First-principles data

According to HSE06, ordered Cs0.5Rb0.5Se (space group P-62m) has a computed band gap of 2.03 eV. According to r²SCAN, Ge2 O7 Pu1 Yb1 (space group C2) has a computed band gap of 0.00 eV. According to r2SCAN+rVV10, C10H14O3Se (space group P-1) has a computed band gap of 3.65 eV. At the HSE06 level, Br5 Na1 Os1 (space group C2/c) shows a computed band gap of 1.26 eV.